Computed values

formula  symmetry  system  theory  remark  result
Sr2Bi2O2Se3  C2/m  O vacancy  DD-RSH-CAM  further charges may be stable  transition level above valence band (+2/0) 0.83 eV; transition level below conduction band (+2/0) 0.97 eV
orthorhombic Mg$_2$NbIr$_2$  Cmmm, No. 65  -  r²SCAN  -  field gradient Vzz (Ir) 5.52 ×10²¹ V/m²; field gradient's asymmetry (Ir) 0.43; quadrupole coupling size (Ir) 109 MHz; highest NQR line (Ir) 56.1 MHz
rhombohedral gallium(III) sulfide  R$\bar{3}$m, No. 166  -  HSE06 with spin–orbit coupling  -  undoped Seebeck coefficient (600 K) -453 μV/K; undoped Seebeck coefficient (900 K) -311 μV/K
1L-BiTeBr/1L-PtSe$_2$  -  -  r2SCAN+rVV10 with HSE06 band edges  this method failed a lab check: barrier for holes  hole barrier from the lower sheet into the upper 1.024 eV
1L-BiTeI/1L-HfNCl  -  -  r2SCAN+rVV10  -  interface dipole 0.053 eV
orthorhombic Zr$_3$PdPt$_2$InAl$_2$  Amm2, No. 38  -  r²SCAN  -  field gradient Vzz (Pt) 27.9 ×10²¹ V/m²; field gradient's asymmetry (Pt) 0.41
monoclinic TlBiP$_2$S$_6$  P2$_1$, No. 4  -  r²SCAN  -  hole polaron mass 4.3 m_e
langasite-type La$_3$Ga$_5$SnO$_{14}$  -  point defect Al$_\text{Sn}$, Δμ at the growth limit of lowest defect ΔH$_f$  r2SCAN with HSE06 band edges  further charges may be stable; By its imaginary polar vibration the perfect crystal would distort at 0 K, and these numbers are for the undistorted form  formation energy with Fermi level at valence band top (charge 0) 1.79 eV
Cu2Te3  C2/m  -  r2SCAN+rVV10  -  lowest plasmon 16.80 eV
orthorhombic VNiRuPt  Pmmm, No. 47  -  r2SCAN with spin–orbit coupling  -  orbital moments (spins along a, Ni) 0.028 μB; orbital moments (spins along a, Ru) 0.056 μB; orbital moments (spins along a, Pt) 0.036 μB; orbital moments (spins along b, V) -0.013 μB; orbital moments (spins along b, Ni) 0.026 μB
tetragonal zirconium silicon telluride  P4/nmm, No. 129  mobile electrons  r2SCAN with spin–orbit coupling  The undoped crystal's own electrons and holes change the coefficient by 10 μV/K or more up to 10²¹ per cm³ at 300 K, up to 10²¹ at 600 K and up to 10²¹ at 900 K, and the second set's often at heavier doping and lower temperature too. Those values hang on the overlap, and on giving electrons and holes the same relaxation time. r2SCAN can close a real gap. HSE06 gives these bands no gap  Seebeck coefficient at 900 K (doping 1e+21 per cm³) -6 μV/K
tetragonal Ca$_2$SiB$_2$O$_7$  P$\bar{4}$2$_1$m, No. 113  point defect Ge$_\text{B}$, Δμ at the growth limit of lowest defect ΔH$_f$  r2SCAN with HSE06 band edges  -  formation energy with Fermi level in mid gap 1.79 eV